Relaxed structures from a DFT study of SiH4 adsorbed on Co/Si-terminated CoSi(100) precovered with 2.6 acac per nm²

They can include metastable forms and reference structures, such as a clean host or a free molecule. Learned potentials proposed many of the starting structures, and made any amorphous part.

A slab (C20Co64H32O8Si65), relaxed in rev-vdW-DF2 with the first 64 atoms held:
189
Lattice="12.4992 0 0 0 12.4992 0 0 0 27.5" pbc="T T F"
Co 0 2.219 6
Co 6.25 2.219 6
Co 3.125 5.344 6
Co 9.374 5.344 6
Co 0 8.469 6
Co 6.25 8.469 6
Co 3.125 11.594 6
Co 9.374 11.594 6
Si 0.983 0 6.055
Si 7.232 0 6.055
Si 4.107 3.125 6.055
Si 10.357 3.125 6.055
Si 0.983 6.25 6.055
Si 7.232 6.25 6.055
Si 4.107 9.374 6.055
Si 10.357 9.374 6.055
Si 4.687 0.58 6.874
Si 10.937 0.58 6.874
Co 2.468 1.562 6.929
Co 8.718 1.562 6.929
Si 1.562 3.704 6.874
Si 7.812 3.704 6.874
Co 5.593 4.687 6.929
Co 11.842 4.687 6.929
Si 4.687 6.829 6.874
Si 10.937 6.829 6.874
Co 2.468 7.812 6.929
Co 8.718 7.812 6.929
Si 1.562 9.954 6.874
Si 7.812 9.954 6.874
Co 5.593 10.937 6.929
Co 11.842 10.937 6.929
Co 4.687 2.468 8.21
Co 10.937 2.468 8.21
Co 1.562 5.593 8.21
Co 7.812 5.593 8.21
Co 4.687 8.718 8.21
Co 10.937 8.718 8.21
Co 1.562 11.842 8.21
Co 7.812 11.842 8.21
Si 0.58 1.562 8.264
Si 6.829 1.562 8.264
Si 3.704 4.687 8.264
Si 9.954 4.687 8.264
Si 0.58 7.812 8.264
Si 6.829 7.812 8.264
Si 3.704 10.937 8.264
Si 9.954 10.937 8.264
Co 5.344 0 9.138
Co 11.594 0 9.138
Si 3.125 0.983 9.084
Si 9.374 0.983 9.084
Co 2.219 3.125 9.138
Co 8.469 3.125 9.138
Si 0 4.107 9.084
Si 6.25 4.107 9.084
Co 5.344 6.25 9.138
Co 11.594 6.25 9.138
Si 3.125 7.232 9.084
Si 9.374 7.232 9.084
Co 2.219 9.374 9.138
Co 8.469 9.374 9.138
Si 0 10.357 9.084
Si 6.25 10.357 9.084
Co 6.267 2.229 10.426
Co 12.497 2.213 10.434
Co 3.148 5.361 10.415
Co 9.377 5.355 10.412
Co 0.014 8.465 10.418
Co 6.26 8.463 10.415
Co 3.142 11.598 10.416
Co 9.394 11.608 10.423
Si 7.233 0.01 10.476
Si 4.11 3.11 10.499
Si 10.353 3.096 10.546
Si 0.985 6.248 10.488
Si 7.234 6.271 10.476
Si 4.098 9.358 10.501
Si 10.357 9.366 10.489
Si 0.987 12.497 10.489
Si 4.694 0.552 11.302
Si 10.956 0.585 11.295
Co 2.486 1.537 11.343
Si 1.594 3.674 11.312
Si 7.83 3.697 11.296
Co 5.586 4.67 11.341
Si 4.719 6.804 11.318
Si 10.935 6.833 11.274
Co 8.729 7.804 11.347
Si 1.574 9.933 11.316
Si 7.828 9.916 11.311
Co 5.59 10.891 11.29
Co 11.856 10.896 11.288
Co 8.744 1.54 11.374
Co 11.859 4.608 11.364
Co 2.483 7.797 11.38
Co 7.829 11.822 12.539
Co 4.739 2.435 12.62
Co 1.621 5.597 12.553
Co 7.824 5.634 12.56
Co 4.709 8.669 12.615
Co 10.971 8.752 12.614
Co 1.597 11.822 12.566
Si 9.923 4.778 12.721
Si 0.64 1.534 12.842
Co 10.969 2.431 12.822
Si 3.723 4.649 12.814
Si 0.591 7.826 12.793
Si 9.974 10.893 12.794
Si 6.867 1.543 12.855
Si 6.847 7.764 12.886
Si 3.708 10.893 12.87
Co 11.616 6.228 13.285
Co 11.611 12.422 13.327
Si 6.383 4.008 13.437
Si 6.305 10.268 13.397
Co 5.386 12.398 13.367
Si 9.444 0.743 13.52
Co 2.274 3.021 13.474
Co 8.5 3.113 13.461
Si 0.166 4.088 13.517
Co 2.152 9.303 13.534
Co 8.47 9.269 13.489
Si 3.218 0.853 13.592
Co 5.412 6.079 13.567
Si 3.276 7.105 13.597
Si 9.512 7.193 13.648
Si 0.053 10.314 13.556
C 11.062 2.881 14.929
H 4.833 5.553 14.855
O 11.883 4.059 15.037
O 8.993 0.881 15.173
C 9.645 3.209 15.22
C 1.807 8.178 15.221
O 2.956 0.641 15.328
O 9.318 6.737 15.345
O 2.838 7.229 15.253
O 8.63 9.788 15.337
C 8.639 2.225 15.363
O 2.296 3.417 15.376
H 0.348 6.59 15.372
O -0.001 10.514 15.401
H 0.288 1.759 15.597
H 9.455 4.203 15.632
C 2.173 9.553 15.602
H 5.523 12.289 15.643
H 11.251 0.832 15.727
C 11.714 1.825 15.823
Si 6.003 6.626 15.761
C 0.57 7.564 15.844
H 6.596 8.006 15.818
H 12.182 8.203 15.803
H 6.576 1.932 15.925
C 1.151 10.449 16.016
H 3.158 9.674 16.064
C 3.877 1.019 16.22
C 7.489 2.399 16.314
H 7.035 5.678 16.296
C 2.951 3.33 16.448
H 7.29 3.464 16.497
C 9.74 7.153 16.527
C 9.177 9.644 16.46
C 4.895 12.476 16.552
C 3.862 2.265 16.787
H 4.944 6.647 16.825
H 4.414 11.513 16.777
H 11.609 2.15 16.878
H 2.85 5.414 16.935
H 11.026 5.471 16.858
H 0.816 7.356 16.903
H 1.152 12.397 16.885
C 9.719 8.441 17.011
H 8.508 11.613 16.995
H 10.252 11.352 17.144
C 1.284 11.349 17.196
H 7.742 1.913 17.276
C 9.265 10.887 17.314
H 5.562 0.269 17.372
C 2.73 4.443 17.44
C 10.249 6.04 17.395
H 4.55 2.451 17.614
H 9.424 5.339 17.607
H 2.249 11.232 17.701
H 1.686 4.388 17.793
H 0.474 11.112 17.907
H 10.123 8.551 18.018
H 3.403 4.38 18.304
H 10.647 6.412 18.347
H 9.172 10.661 18.386

A slab (C20Co64H32O8Si65), relaxed in rev-vdW-DF2 with the first 64 atoms held:
189
Lattice="12.4992 0 0 0 12.4992 0 0 0 27.5" pbc="T T F"
Co 0 2.219 6
Co 6.25 2.219 6
Co 3.125 5.344 6
Co 9.374 5.344 6
Co 0 8.469 6
Co 6.25 8.469 6
Co 3.125 11.594 6
Co 9.374 11.594 6
Si 0.983 0 6.055
Si 7.232 0 6.055
Si 4.107 3.125 6.055
Si 10.357 3.125 6.055
Si 0.983 6.25 6.055
Si 7.232 6.25 6.055
Si 4.107 9.374 6.055
Si 10.357 9.374 6.055
Si 4.687 0.58 6.874
Si 10.937 0.58 6.874
Co 2.468 1.562 6.929
Co 8.718 1.562 6.929
Si 1.562 3.704 6.874
Si 7.812 3.704 6.874
Co 5.593 4.687 6.929
Co 11.842 4.687 6.929
Si 4.687 6.829 6.874
Si 10.937 6.829 6.874
Co 2.468 7.812 6.929
Co 8.718 7.812 6.929
Si 1.562 9.954 6.874
Si 7.812 9.954 6.874
Co 5.593 10.937 6.929
Co 11.842 10.937 6.929
Co 4.687 2.468 8.21
Co 10.937 2.468 8.21
Co 1.562 5.593 8.21
Co 7.812 5.593 8.21
Co 4.687 8.718 8.21
Co 10.937 8.718 8.21
Co 1.562 11.842 8.21
Co 7.812 11.842 8.21
Si 0.58 1.562 8.264
Si 6.829 1.562 8.264
Si 3.704 4.687 8.264
Si 9.954 4.687 8.264
Si 0.58 7.812 8.264
Si 6.829 7.812 8.264
Si 3.704 10.937 8.264
Si 9.954 10.937 8.264
Co 5.344 0 9.138
Co 11.594 0 9.138
Si 3.125 0.983 9.084
Si 9.374 0.983 9.084
Co 2.219 3.125 9.138
Co 8.469 3.125 9.138
Si 0 4.107 9.084
Si 6.25 4.107 9.084
Co 5.344 6.25 9.138
Co 11.594 6.25 9.138
Si 3.125 7.232 9.084
Si 9.374 7.232 9.084
Co 2.219 9.374 9.138
Co 8.469 9.374 9.138
Si 0 10.357 9.084
Si 6.25 10.357 9.084
Co 0.01 2.224 10.414
Co 6.262 2.232 10.418
Co 3.149 5.341 10.419
Co 9.383 5.35 10.415
Co 0.025 8.482 10.419
Co 6.264 8.474 10.426
Co 3.12 11.589 10.43
Co 9.397 11.605 10.425
Si 4.106 3.124 10.498
Si 10.36 3.143 10.471
Si 0.988 6.239 10.482
Si 7.224 6.239 10.494
Si 4.112 9.364 10.501
Si 10.36 9.39 10.462
Si 0.98 12.474 10.547
Si 7.235 12.49 10.484
Si 4.71 0.56 11.303
Si 10.961 0.562 11.301
Co 8.708 1.553 11.342
Si 1.566 3.699 11.28
Si 7.824 3.675 11.312
Co 11.86 4.67 11.339
Si 4.707 6.804 11.334
Si 10.965 6.79 11.297
Co 2.487 7.768 11.29
Co 8.698 7.802 11.314
Si 7.826 9.926 11.328
Si 1.581 9.962 11.287
Co 5.605 10.908 11.341
Co 2.483 1.491 11.378
Co 5.603 4.671 11.37
Co 11.867 10.912 11.373
Co 10.956 2.49 12.544
Co 10.947 8.692 12.516
Co 4.738 2.481 12.586
Co 7.826 5.528 12.591
Co 1.6 5.615 12.589
Co 4.718 8.692 12.604
Co 7.85 11.811 12.578
Si 0.547 1.64 12.743
Si 6.848 1.539 12.826
Si 9.976 4.625 12.847
Si 3.74 4.712 12.815
Si 0.595 7.767 12.784
Si 6.829 7.79 12.839
Si 3.759 10.916 12.824
Si 9.971 10.897 12.842
Co 1.587 11.803 12.825
Co 2.231 3.118 13.312
Co 2.232 9.309 13.321
Si 9.495 0.869 13.424
Si 9.447 7.115 13.363
Co 5.387 12.414 13.436
Si 3.289 0.974 13.539
Co 8.533 2.972 13.546
Co 11.591 6.131 13.472
Co 8.509 9.222 13.512
Si 0.061 10.1 13.494
Co 11.606 12.461 13.488
Si 6.337 3.942 13.643
Co 5.43 6.158 13.584
Si 3.143 7.212 13.568
Si 6.332 10.289 13.612
Si 0.116 4.054 13.662
H 8.802 3.706 14.828
C 1.711 12.193 14.921
O 2.534 0.867 15.069
C 0.296 0.014 15.228
O 12.148 10.189 15.155
O 5.54 0.035 15.347
O 12.329 3.566 15.345
H 2.741 4.077 15.342
O 6.069 4.143 15.349
O 11.719 6.658 15.31
O 2.816 6.804 15.295
O 8.427 9.296 15.425
C 11.803 11.521 15.398
C 6.249 5.526 15.454
H 8.415 5.456 15.616
C 3.772 5.926 15.633
C 5.117 6.371 15.604
C 6.255 10.271 15.614
H 3.415 11.026 15.553
H 0.116 1.002 15.657
Si 8.567 2.116 15.697
H 1.87 10.125 15.692
H 8.391 0.607 15.77
H 5.289 7.428 15.836
C 2.349 11.111 15.797
H 5.399 9.623 15.916
C 3.294 4.623 16.149
C 7.549 5.931 16.094
H 7.689 7.018 16.062
H 9.806 11.151 16.122
C 5.9 11.648 16.142
C 7.504 9.657 16.189
H 9.857 2.319 16.443
C 10.735 11.635 16.445
H 4.1 3.986 16.524
C 12.018 6.46 16.514
H 7.481 2.589 16.612
C 12.469 3.944 16.599
H 10.531 0.183 16.696
H 2.539 4.834 16.924
H 2.264 11.42 16.859
H 11.374 8.452 16.979
H 1.235 2.305 17.14
C 12.337 5.211 17.128
H 7.525 5.601 17.149
H 0.576 8.122 17.332
C 12.058 7.695 17.384
H 11.093 11.113 17.353
H 12.015 2.059 17.509
C 0.325 2.805 17.514
C 5.914 12.011 17.598
H 5.292 0.403 17.743
C 7.699 9.396 17.656
H 8.483 8.639 17.79
H 6.943 12.265 17.906
H 6.765 9.063 18.134
H 0.014 5.27 18.203
H 8.023 10.314 18.172
H 5.561 11.187 18.234
H 11.831 7.473 18.436
H 0.487 3.142 18.545

A slab (C20Co64H32O8Si65), relaxed in rev-vdW-DF2 with the first 64 atoms held:
189
Lattice="12.4992 0 0 0 12.4992 0 0 0 27.5" pbc="T T F"
Co 0 2.219 6
Co 6.25 2.219 6
Co 3.125 5.344 6
Co 9.374 5.344 6
Co 0 8.469 6
Co 6.25 8.469 6
Co 3.125 11.594 6
Co 9.374 11.594 6
Si 0.983 0 6.055
Si 7.232 0 6.055
Si 4.107 3.125 6.055
Si 10.357 3.125 6.055
Si 0.983 6.25 6.055
Si 7.232 6.25 6.055
Si 4.107 9.374 6.055
Si 10.357 9.374 6.055
Si 4.687 0.58 6.874
Si 10.937 0.58 6.874
Co 2.468 1.562 6.929
Co 8.718 1.562 6.929
Si 1.562 3.704 6.874
Si 7.812 3.704 6.874
Co 5.593 4.687 6.929
Co 11.842 4.687 6.929
Si 4.687 6.829 6.874
Si 10.937 6.829 6.874
Co 2.468 7.812 6.929
Co 8.718 7.812 6.929
Si 1.562 9.954 6.874
Si 7.812 9.954 6.874
Co 5.593 10.937 6.929
Co 11.842 10.937 6.929
Co 4.687 2.468 8.21
Co 10.937 2.468 8.21
Co 1.562 5.593 8.21
Co 7.812 5.593 8.21
Co 4.687 8.718 8.21
Co 10.937 8.718 8.21
Co 1.562 11.842 8.21
Co 7.812 11.842 8.21
Si 0.58 1.562 8.264
Si 6.829 1.562 8.264
Si 3.704 4.687 8.264
Si 9.954 4.687 8.264
Si 0.58 7.812 8.264
Si 6.829 7.812 8.264
Si 3.704 10.937 8.264
Si 9.954 10.937 8.264
Co 5.344 0 9.138
Co 11.594 0 9.138
Si 3.125 0.983 9.084
Si 9.374 0.983 9.084
Co 2.219 3.125 9.138
Co 8.469 3.125 9.138
Si 0 4.107 9.084
Si 6.25 4.107 9.084
Co 5.344 6.25 9.138
Co 11.594 6.25 9.138
Si 3.125 7.232 9.084
Si 9.374 7.232 9.084
Co 2.219 9.374 9.138
Co 8.469 9.374 9.138
Si 0 10.357 9.084
Si 6.25 10.357 9.084
Co 0.028 2.243 10.412
Co 6.27 2.231 10.42
Co 9.393 5.342 10.421
Co 3.138 5.363 10.429
Co 0.018 8.479 10.425
Co 6.253 8.471 10.421
Co 3.147 11.583 10.424
Co 9.381 11.578 10.407
Si 0.995 0 10.467
Si 4.115 3.13 10.484
Si 10.369 3.138 10.473
Si 7.223 6.243 10.499
Si 0.982 6.259 10.521
Si 4.108 9.364 10.502
Si 10.353 9.364 10.497
Si 7.226 12.475 10.496
Si 4.715 0.546 11.319
Si 10.946 0.564 11.287
Co 2.493 1.515 11.307
Co 8.726 1.51 11.273
Si 1.587 3.71 11.281
Si 7.834 3.675 11.289
Si 4.698 6.81 11.339
Si 10.947 6.809 11.322
Co 8.722 7.758 11.311
Si 1.58 9.933 11.33
Si 7.809 9.924 11.293
Co 11.83 10.951 11.324
Co 5.607 4.668 11.381
Co 11.869 4.681 11.389
Co 2.458 7.811 11.37
Co 5.615 10.904 11.36
Co 10.988 2.445 12.527
Co 4.73 2.464 12.549
Co 7.845 5.569 12.588
Co 4.693 8.693 12.607
Co 10.96 8.686 12.59
Co 7.862 11.823 12.616
Co 1.602 11.859 12.561
Co 1.597 5.609 12.653
Si 0.604 1.541 12.786
Si 6.851 1.546 12.813
Si 3.723 4.689 12.814
Si 9.97 4.691 12.77
Si 3.712 10.891 12.793
Si 0.598 7.766 12.873
Si 6.824 7.773 12.878
Si 9.988 10.889 12.862
Co 2.252 3.068 13.302
Co 8.48 9.291 13.338
Si 9.453 0.917 13.397
Co 8.55 3.026 13.365
Si 0.05 10.308 13.408
Si 3.254 0.944 13.538
Co 5.319 6.136 13.541
Co 5.382 12.397 13.463
Co 11.628 12.409 13.547
Si 0.157 3.944 13.576
Si 6.459 3.965 13.594
Co 11.584 6.2 13.565
Si 9.387 7.143 13.59
Si 3.193 7.171 13.625
Co 2.161 9.316 13.579
Si 6.346 10.237 13.611
H 12.227 0.545 14.784
H 3.239 11.351 15.073
O 2.825 1.25 15.24
O 12.02 3.506 15.217
H 9.216 3.691 15.2
O 5.504 0.377 15.345
O 6.124 4.072 15.278
C 5.071 4.998 15.259
O 9.488 6.932 15.323
O 6.054 10.039 15.347
C 10.886 6.98 15.448
H 3.703 3.349 15.456
O 3.201 7.175 15.485
C 11.175 4.455 15.62
C 11.651 5.792 15.587
C 5.425 6.385 15.581
H 10.976 9.127 15.576
O 1.915 9.405 15.599
Si 10.904 12.114 15.691
H 2.926 4.923 15.8
H 0.215 5.921 15.821
H 8.482 9.014 15.831
H 9.763 11.139 15.763
C 3.852 4.347 15.887
H 6.426 6.55 15.994
C 2.634 11.558 15.955
C 9.853 4.007 16.091
C 4.356 7.189 16.068
C 11.391 8.241 16.077
H 12.487 8.293 16.056
C 2.379 0.387 16.156
C 6.948 10.411 16.272
C 6.174 0.289 16.406
H 10.376 0.845 16.385
C 2.023 10.363 16.423
H 9.294 4.785 16.622
H 9.968 3.086 16.683
C 7.883 9.338 16.707
H 11.885 11.552 16.677
H 0.753 1.598 16.822
H 6.352 2.388 16.797
C 6.992 11.675 16.793
H 4.086 4.201 16.959
H 7.339 8.439 17.029
H 4.54 9.093 16.981
H 11.048 8.262 17.129
C 1.607 1.046 17.25
C 6.088 1.468 17.342
C 4.462 8.036 17.289
H 8.571 9.667 17.496
H 7.679 11.841 17.623
H 5.04 1.585 17.664
H 2.253 1.795 17.738
C 1.533 10.135 17.828
H 5.335 7.775 17.898
H 3.542 7.93 17.881
H 1.248 0.336 18.002
H 1.38 9.061 17.994
H 0.567 10.642 17.98
H 6.724 1.348 18.229
H 2.247 10.535 18.562

A slab (C20Co64H32O8Si65), relaxed in rev-vdW-DF2 with the first 64 atoms held:
189
Lattice="12.4992 0 0 0 12.4992 0 0 0 27.5" pbc="T T F"
Co 0 2.219 6
Co 6.25 2.219 6
Co 3.125 5.344 6
Co 9.374 5.344 6
Co 0 8.469 6
Co 6.25 8.469 6
Co 3.125 11.594 6
Co 9.374 11.594 6
Si 0.983 0 6.055
Si 7.232 0 6.055
Si 4.107 3.125 6.055
Si 10.357 3.125 6.055
Si 0.983 6.25 6.055
Si 7.232 6.25 6.055
Si 4.107 9.374 6.055
Si 10.357 9.374 6.055
Si 4.687 0.58 6.874
Si 10.937 0.58 6.874
Co 2.468 1.562 6.929
Co 8.718 1.562 6.929
Si 1.562 3.704 6.874
Si 7.812 3.704 6.874
Co 5.593 4.687 6.929
Co 11.842 4.687 6.929
Si 4.687 6.829 6.874
Si 10.937 6.829 6.874
Co 2.468 7.812 6.929
Co 8.718 7.812 6.929
Si 1.562 9.954 6.874
Si 7.812 9.954 6.874
Co 5.593 10.937 6.929
Co 11.842 10.937 6.929
Co 4.687 2.468 8.21
Co 10.937 2.468 8.21
Co 1.562 5.593 8.21
Co 7.812 5.593 8.21
Co 4.687 8.718 8.21
Co 10.937 8.718 8.21
Co 1.562 11.842 8.21
Co 7.812 11.842 8.21
Si 0.58 1.562 8.264
Si 6.829 1.562 8.264
Si 3.704 4.687 8.264
Si 9.954 4.687 8.264
Si 0.58 7.812 8.264
Si 6.829 7.812 8.264
Si 3.704 10.937 8.264
Si 9.954 10.937 8.264
Co 5.344 0 9.138
Co 11.594 0 9.138
Si 3.125 0.983 9.084
Si 9.374 0.983 9.084
Co 2.219 3.125 9.138
Co 8.469 3.125 9.138
Si 0 4.107 9.084
Si 6.25 4.107 9.084
Co 5.344 6.25 9.138
Co 11.594 6.25 9.138
Si 3.125 7.232 9.084
Si 9.374 7.232 9.084
Co 2.219 9.374 9.138
Co 8.469 9.374 9.138
Si 0 10.357 9.084
Si 6.25 10.357 9.084
Co 0.01 2.216 10.411
Co 6.267 2.238 10.413
Co 3.144 5.34 10.419
Co 9.386 5.355 10.416
Co 0.013 8.482 10.424
Co 6.274 8.474 10.416
Co 3.117 11.585 10.428
Co 9.399 11.604 10.426
Si 4.112 3.122 10.49
Si 10.359 3.137 10.467
Si 7.229 6.246 10.502
Si 0.986 6.253 10.472
Si 4.114 9.369 10.487
Si 10.352 9.373 10.497
Si 0.977 12.465 10.547
Si 7.237 12.494 10.479
Si 4.709 0.561 11.299
Si 10.96 0.561 11.307
Co 8.709 1.56 11.342
Si 1.575 3.7 11.269
Si 7.831 3.685 11.302
Co 11.854 4.687 11.311
Si 4.707 6.812 11.313
Si 10.944 6.79 11.324
Co 2.482 7.773 11.285
Si 7.825 9.921 11.325
Si 1.575 9.959 11.29
Co 5.602 10.912 11.332
Co 2.478 1.488 11.37
Co 5.604 4.676 11.387
Co 8.711 7.779 11.358
Co 11.862 10.904 11.395
Co 4.734 2.478 12.567
Co 10.957 2.504 12.552
Co 7.832 5.533 12.592
Co 1.615 5.645 12.585
Co 10.938 8.646 12.572
Co 4.734 8.701 12.568
Co 7.85 11.834 12.565
Si 0.553 1.59 12.735
Si 6.843 1.552 12.823
Si 3.716 4.686 12.787
Si 9.967 4.665 12.832
Si 0.584 7.749 12.824
Si 3.759 10.91 12.825
Si 9.972 10.906 12.847
Co 1.584 11.801 12.836
Si 6.835 7.762 12.877
Co 2.2 3.108 13.319
Co 2.237 9.299 13.308
Si 9.49 0.882 13.428
Si 0.117 4.044 13.416
Co 5.381 12.415 13.434
Si 3.29 0.96 13.527
Co 11.619 6.097 13.548
Co 5.269 6.176 13.548
Si 3.189 7.199 13.517
Co 8.501 9.268 13.463
Si 0.066 10.098 13.511
Co 11.601 12.471 13.508
Co 8.535 2.995 13.555
Si 6.408 3.984 13.623
Si 9.424 7.114 13.591
Si 6.346 10.288 13.586
H 8.748 3.766 14.828
C 1.702 12.222 14.935
O 2.522 0.901 15.054
C 4.906 5.05 15.225
O 12.152 10.201 15.171
C 0.286 0.037 15.26
O 5.577 0.028 15.348
H 3.452 3.45 15.342
O 5.96 4.134 15.276
O 9.075 6.713 15.316
H 11.642 7.132 15.275
O 3.061 7.388 15.342
O 8.46 9.342 15.385
C 11.801 11.532 15.421
H 3.405 11.041 15.547
C 5.231 6.445 15.595
C 6.27 10.255 15.582
H 8.355 0.605 15.741
H 0.115 1.005 15.745
Si 8.505 2.116 15.677
C 11.338 6.129 15.675
C 3.674 4.412 15.838
H 2.783 5.049 15.837
H 1.841 10.189 15.784
C 2.35 11.163 15.829
H 5.383 9.654 15.876
C 9.982 6.086 16.031
C 4.138 7.253 16.043
H 6.192 6.578 16.105
C 7.498 9.593 16.139
H 9.795 11.169 16.123
C 5.995 11.644 16.119
H 11.526 3.492 16.318
H 0.812 3.559 16.447
H 9.763 2.316 16.477
C 12.417 5.502 16.479
C 10.726 11.639 16.461
H 7.388 2.581 16.56
H 10.534 0.185 16.729
C 12.368 4.014 16.791
H 3.935 4.168 16.885
O 0.88 6.17 16.858
H 2.314 11.527 16.875
H 8.45 4.979 17.039
C 9.425 5.439 17.261
H 3.74 8.949 17.308
C 4.094 7.909 17.384
H 11.075 11.097 17.36
H 7.6 8.017 17.544
C 7.632 9.121 17.561
C 6.172 12.012 17.561
H 5.878 0.559 17.704
H 10.098 4.691 17.69
H 12.328 3.873 17.882
H 5.054 7.854 17.908
H 7.225 11.888 17.862
H 9.262 6.221 18.024
H 3.331 7.368 17.973
H 8.62 9.401 17.955
H 6.843 9.487 18.224
H 5.564 11.36 18.209

A slab (C20Co64H32O8Si65), relaxed in rev-vdW-DF2 with the first 64 atoms held:
189
Lattice="12.4992 0 0 0 12.4992 0 0 0 27.5" pbc="T T F"
Co 0 2.219 6
Co 6.25 2.219 6
Co 3.125 5.344 6
Co 9.374 5.344 6
Co 0 8.469 6
Co 6.25 8.469 6
Co 3.125 11.594 6
Co 9.374 11.594 6
Si 0.983 0 6.055
Si 7.232 0 6.055
Si 4.107 3.125 6.055
Si 10.357 3.125 6.055
Si 0.983 6.25 6.055
Si 7.232 6.25 6.055
Si 4.107 9.374 6.055
Si 10.357 9.374 6.055
Si 4.687 0.58 6.874
Si 10.937 0.58 6.874
Co 2.468 1.562 6.929
Co 8.718 1.562 6.929
Si 1.562 3.704 6.874
Si 7.812 3.704 6.874
Co 5.593 4.687 6.929
Co 11.842 4.687 6.929
Si 4.687 6.829 6.874
Si 10.937 6.829 6.874
Co 2.468 7.812 6.929
Co 8.718 7.812 6.929
Si 1.562 9.954 6.874
Si 7.812 9.954 6.874
Co 5.593 10.937 6.929
Co 11.842 10.937 6.929
Co 4.687 2.468 8.21
Co 10.937 2.468 8.21
Co 1.562 5.593 8.21
Co 7.812 5.593 8.21
Co 4.687 8.718 8.21
Co 10.937 8.718 8.21
Co 1.562 11.842 8.21
Co 7.812 11.842 8.21
Si 0.58 1.562 8.264
Si 6.829 1.562 8.264
Si 3.704 4.687 8.264
Si 9.954 4.687 8.264
Si 0.58 7.812 8.264
Si 6.829 7.812 8.264
Si 3.704 10.937 8.264
Si 9.954 10.937 8.264
Co 5.344 0 9.138
Co 11.594 0 9.138
Si 3.125 0.983 9.084
Si 9.374 0.983 9.084
Co 2.219 3.125 9.138
Co 8.469 3.125 9.138
Si 0 4.107 9.084
Si 6.25 4.107 9.084
Co 5.344 6.25 9.138
Co 11.594 6.25 9.138
Si 3.125 7.232 9.084
Si 9.374 7.232 9.084
Co 2.219 9.374 9.138
Co 8.469 9.374 9.138
Si 0 10.357 9.084
Si 6.25 10.357 9.084
Co 0.005 2.221 10.413
Co 6.27 2.22 10.419
Co 3.14 5.361 10.422
Co 9.387 5.356 10.417
Co 0.013 8.458 10.422
Co 6.243 8.457 10.432
Co 3.144 11.604 10.4
Co 9.399 11.615 10.419
Si 0.987 0.013 10.456
Si 7.242 0.004 10.484
Si 4.105 3.127 10.495
Si 10.348 3.124 10.508
Si 0.978 6.249 10.504
Si 7.233 6.247 10.498
Si 4.101 9.334 10.542
Si 10.356 9.358 10.499
Si 4.712 0.579 11.261
Si 10.95 0.567 11.302
Si 1.569 3.672 11.315
Si 7.824 3.693 11.322
Co 5.598 4.649 11.297
Co 11.84 4.643 11.312
Si 4.696 6.828 11.305
Si 10.937 6.811 11.299
Co 8.733 7.789 11.347
Si 1.569 9.936 11.289
Si 7.846 9.929 11.307
Co 5.61 10.85 11.348
Co 11.844 10.899 11.29
Co 2.494 1.547 11.355
Co 8.737 1.56 11.387
Co 2.489 7.785 11.395
Co 1.593 11.866 12.506
Co 7.869 11.856 12.546
Co 4.728 2.496 12.608
Co 10.969 2.469 12.625
Co 1.575 5.533 12.57
Co 7.849 5.577 12.582
Co 10.987 8.716 12.622
Si 0.585 1.564 12.746
Si 3.687 11.005 12.704
Si 6.85 1.577 12.795
Si 6.884 7.781 12.842
Co 4.711 8.684 12.827
Si 9.988 10.939 12.841
Si 3.709 4.616 12.886
Si 9.967 4.661 12.894
Si 0.619 7.812 12.867
Co 5.348 6.174 13.338
Co 11.621 6.193 13.341
Co 5.397 12.46 13.272
Si 0.109 10.319 13.422
Co 11.657 12.426 13.385
Co 2.171 2.986 13.526
Co 8.401 3.057 13.548
Si 3.185 6.996 13.541
Co 8.52 9.291 13.452
Co 2.241 9.391 13.475
Si 6.415 10.328 13.499
Si 3.329 0.876 13.563
Si 9.562 0.879 13.633
Si 0.058 4.051 13.589
Si 6.294 4.067 13.551
Si 9.482 7.138 13.624
C 4.807 9.165 14.934
O 5.64 10.331 15.023
H 0.285 0.27 15.238
O 2.832 0.815 15.208
C 1.828 1.796 15.191
C 8.088 1.95 15.25
O 2.723 7.187 15.196
C 3.396 9.514 15.226
O 9.153 1.029 15.307
O 8.467 9.784 15.323
H 6.674 0.317 15.399
O 6.212 4.248 15.402
O 9.164 6.974 15.361
C 2.373 8.541 15.364
O 0.107 4.184 15.458
C 2.248 3.141 15.588
C 8.409 3.344 15.598
H 6.52 8.021 15.597
H 3.232 10.51 15.656
C 0.557 1.207 15.774
H 5.94 1.91 15.76
H 12.198 1.886 15.774
H 4.97 7.123 15.76
C 5.451 8.11 15.835
C 6.85 1.308 15.851
H 3.248 3.229 16.024
H 9.394 3.516 16.044
C 1.278 4.074 16.028
C 7.356 4.204 16.024
H 11.671 6.216 16.023
H 0.312 8.25 15.963
C 9.955 7.404 16.346
C 1.227 8.745 16.318
H 1.018 9.817 16.445
C 9.008 9.717 16.456
H 0.788 0.904 16.812
H 1.761 5.99 16.768
C 10.944 6.408 16.835
H 7.063 1.136 16.922
H 7.411 6.144 16.896
H 5.365 8.454 16.885
C 9.863 8.654 16.898
H 9.054 11.8 16.92
H 10.471 5.435 17.033
C 1.559 4.983 17.172
C 7.458 5.091 17.217
H 1.489 8.322 17.307
C 8.718 10.861 17.39
H 7.626 10.943 17.511
H 2.436 4.652 17.741
H 11.485 6.755 17.725
H 8.38 4.921 17.785
H 0.682 5.043 17.831
H 10.451 8.841 17.797
H 11.002 3.029 17.856
H 6.586 4.909 17.866
H 10.993 0.628 18.283
H 9.19 10.736 18.373
H 8.941 1.928 18.544
Si 10.424 1.94 18.695
H 10.765 2.202 20.123
